Calculated properties

Within PET-OMAD-S (machine-learned potential), GaAlBi₂ in P3m1 is found to have a formation energy of 0.09 eV/atom.

Within GGA-PBE, Ca₅Fe₁₇Ge₈ in Amm2 is found to have a largest spin moment on one atom of 2.350 μB.

Mo₂SeTe₃ in P3m1 (P3m1-type order, 20% pairs of dissimilar atoms) was studied in rev-vdW-DF2, where its volume equals 24.3 Å³/atom.

strontium hafnate in I4/mcm (in the SrTiO₃ lattice) was studied in GGA-PBEsol, where its mean distance to the nearest neighbour equals 2.070 Å and its mean distance from the Hf site to its 6 nearest neighbours equals 1.988 Å.